Computed values

1. fergusonite LaNbO4 in C2/c: Boltzmann equation in r2SCAN coherence fraction κ$_C$/(κ$_P$ + κ$_C$) at 300 K from r2SCAN BTE calculations 16.14 %, κ$_{ph}$ anisotropy (most conductive over least conductive direction) at T = 300 K in r2SCAN 1.4, lowest directional κ$_L$ at 300 K (r2SCAN) 2.23 W/(m·K), r2SCAN average phonon linewidth-to-frequency ratio at 300 K 3.3 %, average κ$_L$ at 300 K (BTE, r2SCAN) 2.74 W/(m·K)
2. Ba2CdAsP in Cmc21: Boltzmann equation in r2SCAN+rVV10 coherence fraction κ$_C$/(κ$_P$ + κ$_C$) at 300 K from r2SCAN BTE calculations 5.20 %, anisotropy factor κ$_{lat}$(max)/κ$_{lat}$(min) at T = 300 K from the BTE with the r2SCAN meta-GGA 2.08, κ$_{lat}$ along the lowest-conductivity axis (T = 300 K, BTE, r²SCAN) 1.16 W/(m·K), average phonon linewidth-to-frequency ratio at 300 K from the Boltzmann transport equation with r2SCAN 2.14 %, average κ$_L$ at 300 K (BTE, r2SCAN) 1.75 W/(m·K)
3. tetragonal AgCuAl$_2$Te$_4$ in I-4, no. 82: Boltzmann equation in r2SCAN+rVV10 coherence fraction κ$_C$/(κ$_P$ + κ$_C$) at 300 K from r2SCAN BTE calculations 2.00 %, κ$_{lat}$ anisotropy (most conductive over least conductive direction) at T = 300 K in r2SCAN with a dispersion correction 1.2, smallest principal value of the lattice thermal conductivity tensor at 300 K from r²SCAN with van der Waals interactions 3.40 W/(m·K), r2SCAN+vdW average phonon linewidth-to-frequency ratio at 300 K 1.6 %, average κ$_L$ at 300 K (BTE, r2SCAN) 3.92 W/(m·K)
4. orthorhombic NaBaBr$_3$ in Cmcm, no. 63: Boltzmann equation in r2SCAN coherence fraction κ$_C$/(κ$_P$ + κ$_C$) at 300 K from r2SCAN BTE calculations 22.00 %, anisotropy factor κ$_{lat}$(max)/κ$_{lat}$(min) at T = 300 K from the BTE with the r2SCAN meta-GGA 1.71, κ$_{lat}$ along the lowest-conductivity axis (T = 300 K, BTE, r²SCAN) 0.45 W/(m·K), average phonon linewidth-to-frequency ratio at 300 K from the Boltzmann transport equation with r2SCAN 7.00 %, average lattice thermal conductivity at 300 K (r2SCAN) 0.66 W/(m·K)
5. orthorhombic Al$_2$Si$_2$O$_7$ in Pmn2$_1$, no. 31: Boltzmann equation in r2SCAN coherence fraction κ$_C$/(κ$_P$ + κ$_C$) at 300 K from r2SCAN BTE calculations 7.44 %, anisotropy factor κ$_{lat}$(max)/κ$_{lat}$(min) at T = 300 K from the BTE with the r2SCAN meta-GGA 2.03, lowest directional κ$_L$ at 300 K (r2SCAN) 3.10 W/(m·K), average phonon linewidth-to-frequency ratio at 300 K from the Boltzmann transport equation with r2SCAN 1.47 %, average κ$_L$ at 300 K (BTE, r2SCAN) 5.16 W/(m·K)
6. CdInAsS in R3m: Boltzmann equation in r2SCAN+rVV10 coherence fraction κ$_C$/(κ$_P$ + κ$_C$) at 300 K from r2SCAN BTE calculations 0.58 %, anisotropy factor κ$_{lat}$(max)/κ$_{lat}$(min) at T = 300 K from the BTE with the r2SCAN meta-GGA 1.03, κ$_{lat}$ along the lowest-conductivity axis (T = 300 K, BTE, r²SCAN) 12.20 W/(m·K), average phonon linewidth-to-frequency ratio at 300 K from the Boltzmann transport equation with r2SCAN 1.09 %, average κ$_L$ at 300 K (BTE, r2SCAN) 12.43 W/(m·K)
7. orthorhombic SnGe$_2$O$_6$ in Pbcn, no. 60: Boltzmann equation in r2SCAN coherence fraction κ$_C$/(κ$_P$ + κ$_C$) at 300 K from r2SCAN BTE calculations 4.09 %, anisotropy factor κ$_{lat}$(max)/κ$_{lat}$(min) at T = 300 K from the BTE with the r2SCAN meta-GGA 1.22, lowest directional κ$_L$ at 300 K (r2SCAN) 14.2 W/(m·K), average phonon linewidth-to-frequency ratio at 300 K from the Boltzmann transport equation with r2SCAN 0.95 %, average κ$_L$ at 300 K (BTE, r2SCAN) 16.18 W/(m·K)
8. BeSiN2 in Pmc21: Boltzmann equation in r2SCAN coherence fraction κ$_C$/(κ$_P$ + κ$_C$) at 300 K from r2SCAN BTE calculations 0.06 %, anisotropy factor κ$_{lat}$(max)/κ$_{lat}$(min) at T = 300 K from the BTE with the r2SCAN meta-GGA 1.94, κ$_{lat}$ along the lowest-conductivity axis (T = 300 K, BTE, r²SCAN) 141.45 W/(m·K), average phonon linewidth-to-frequency ratio at 300 K from the Boltzmann transport equation with r2SCAN 0.15 %, average lattice thermal conductivity at 300 K (r2SCAN) 195.0 W/(m·K)